Calculated properties

compound & symmetry & case & method & remark & result \\
\hline
polar o-ZrO$_{2}$ with 3.12% of the cations replaced by Mg and 1.56% of the O sites left vacant as compensation & - & Zr$_{31}$MgO$_{63}$ SQS supercell, one configuration, matched to the polar phase's (111) plane at -3% biaxial strain, own lowest-energy orientation & r²SCAN+rVV10 & - & volume per cation site 32.81 Å³; mean in-plane stress (positive if tensile) -11.8 GPa \\
the aqueous cleavage of the Si-N bond of Si(NH2)3-N(SiH3)2 (a cluster model of silicon nitride) by HF with H3O⁺ & - & 3 further explicit waters, etchant at 1 mol/L, its parts already together, associative path & ωB97M-V/SMD//B3LYP-D4 & this method missed its lab check; in ωB97M-V/SMD it lies below a neighboring minimum, so is no barrier from that side & Gibbs energy of the second transition state relative to the separated reactants (2 H transfers, 25 °C) -40.5 kJ/mol; Gibbs energy of the third transition state relative to the separated reactants (H transfer, 25 °C) -87.4 kJ/mol \\
monoclinic HfO2 & P21/c & interstitial N, net spin 0 μB at charge -1 and 1 μB at charge -2 & HSE & one charge is never the lowest (negative U); the host also self-traps holes; such energies were too low in their lab check & vertical emission energy if radiative (hole capture at charge -2) 1.45 eV \\
bare Mo(110) & - & ordered monolayer of the phosphonic acid C6H6F9O3P (R-PO(OH)2 → RPO3H* + ½ H2, R = 1H,1H,2H,2H-perfluorohexyl) & optB88-vdW on rev-vdW-DF2 geometries & not checked against measurements; a small difference, which magnifies errors & reaction energy per added molecule (on going from 2.38 to 2.86 per nm², negative if favourable) -3.4 eV; reaction energy per added molecule (on going from 2.86 to 3.58 per nm², negative if favourable) -3.6 eV \\
the reaction iPr-amd* → CH3CH(CH2)NC(CH3)NCH(CH3)CH3* + H* on Al/Ni-terminated NiAl(110) & - & iPr-amd: N,N'-diisopropylacetamidinate & rev-vdW-DF2 & - & C-H distance in the transition state (breaking bond) 1.56 Å; magnitude of the transition state's imaginary frequency (rigid slab) 1021 cm-1; net Bader charge on the adsorbate in the transition state -1.18 e; zero-point correction to the forward barrier -0.14 eV \\
elementary step SiCl$_{4}$* → SiCl$_{3}$* + Cl* on the Si-terminated (011) surface of MnP-type RhSi (axes b < a < c) & - & - & rev-vdW-DF2 & - & Cl-Si distance in the transition state (breaking bond) 2.15 Å; magnitude of the transition state's imaginary frequency (rigid slab) 123 cm-1; net Bader charge on the adsorbate in the transition state -0.29 e; zero-point correction to the forward barrier -0.03 eV \\
amorphous In-Ga-Zn-O (In:Ga:Zn = 1:2:1) & - & O atom (of a hydroxyl; neighbours Ga at 1.87 Å (which has 4 O), Zn at 1.98 Å (4 O); H at 0.987 Å; 0.99 Å from the defect) at interstitial H (charge +1; as a hydroxyl; nearest metals Zn at 2.4 Å, Ga at 2.4 Å, In at 2.4 Å, Ga at 2.8 Å and In at 2.8 Å), 1 eV broadening, energies calibrated against the measured ZnO peak & r²SCAN with half a core hole & such values missed their lab check; a learned potential made the glass & onset of the O K-edge absorption (where the cross-section reaches 0.25 Mb) 534.02 eV; centroid of the O K-edge absorption (over 528 to 548 eV) 540.34 eV; peak energy of the O K-edge absorption (the only peak) 539.5 eV \\
third transition state in the aqueous cleavage of the Si-N bond of Si(CH3)(NH2)2-NHSiH3 (a cluster model of SiCN) by water & - & 3 further explicit waters, in pure water, associative path; at this point: H transfer & ωB97M-V/SMD//B3LYP-D4 & - & Si-N Wiberg bond order (bond to the leaving group) 0.36; intrinsic atomic orbital charge on the central Si 1.66 e; intrinsic atomic orbital charge on the leaving N -0.94 e \\
C$_{2}$H$_{4}$ adsorbate on an ε-TaN(10-11) slab with N termination & - & - & optB88-vdW//rev-vdW-DF2 & the same calculation in rev-vdW-DF2 missed its lab check on binding energies & harmonic free energy of adsorption at 10 Pa (200 °C) -0.84 eV; harmonic free energy of adsorption at 10 Pa (300 °C) -0.59 eV; harmonic free energy of adsorption at 10 Pa (400 °C) -0.35 eV \\
unimolecular decomposition SiH$_{2}$F$_{2}$⁻ → F + SiH$_{2}$F⁻ in vacuum & - & - & ωB97M-V//ωB97X-D3(BJ) & not checked against measurements; the ion is at best metastable & dissociation energy at 0 K 4.44 eV \\
gas-phase reaction HfI4 + cyclo[NHSiH2NHSiH2] → Hf(NHSiH2NHSiH2I)I3 & - & second reactant: a molecular model of a silazane ring of two Si; surface modeled: silicon nitride & ωB97X-D3(BJ) & a structure keeps a stray imaginary mode & activation entropy at 298 K and 1 bar (from separated reactants, singlet path) -172.8 J/(mol K); zero-point contribution to the activation enthalpy (from separated reactants, singlet path) 6.5 kJ/mol \\
gas-phase dissociative electron attachment e⁻ + HfEt(NMe2)2 → Hf(NMe2)2⁻ + C2H5 & - & - & ωB97M-V//ωB97X-D3(BJ) & not checked against measurements & thermochemical threshold energy at 0 K 2.74 eV \\
[Fe(NH$_{3}$)$_{5}$(H$_{2}$O)]2+ cation in aqueous media & - & spin quintet, in an octahedral ligand field & B3LYP-D4/C-PCM with no outer waters & - & O-H bond length of the most positive H 0.970 Å; zero-point energy 556.2 kJ/mol; coordination number of Fe 6 \\
Si(111), with one H on each top Si atom & - & etch step H2O2(g) → OH (on its neighbour Si) + OH (on the site's own Si), with the surface's Si-Si (the named bond) parted, which frees SiF3(OH) (the first reaction of H2O2 near the Si-Si back bond of (*Si)SiF3; once the site has reacted with 2 HF), 1.15 nm² cell & r²SCAN+rVV10 & not checked against measurements & adsorption energy before reaction (negative if bound) -0.31 eV; reaction energy (from the separated reactants to the product) -5.67 eV \\
alpha-Al$_{2}$O$_{3}$ & - & substitutional C impurity at the Al site (C$_{Al}$) & DD-RSH-CAM & this charge state isn't settled & distance from the C atom to its nearest neighbour, O (charge +1) 1.28 Å; displacement of the C atom from the lattice site (charge +1) 0.86 Å; distance from the C atom to its nearest neighbour, O (charge 0) 1.39 Å; displacement of the C atom from the lattice site (charge 0) 0.65 Å; distance from the C atom to its nearest neighbour, O (charge -2) 1.16 Å; displacement of the C atom from the lattice site (charge -2) 1.72 Å \\
amorphous WO$_{3}$ slab with a surface OH density of 4.1 per nm², modeling the native oxide on tungsten & - & reaction Ru(tmm)(CO)3 → Ru(tmm)(CO)2* + CO (Ru(tmm)(CO)3 = tricarbonyl(trimethylenemethane)ruthenium), A = 1.46 nm², P = 10 Pa & transition-state theory on HSE06-D3(BJ)//r²SCAN+rVV10 & r2SCAN+rVV10 missed its lab check on sticking probabilities; one patch of a glass that a learned potential made; with estimated vibrations & log10 of the net rate per site in s⁻¹, ignoring competing reactions (150 °C) -13.5; log10 of the net rate per site in s⁻¹, ignoring competing reactions (250 °C) -11.1; log10 of the net rate per site in s⁻¹, ignoring competing reactions (350 °C) -9.4; log10 of the net rate per site in s⁻¹, ignoring competing reactions (450 °C) -8.1 \\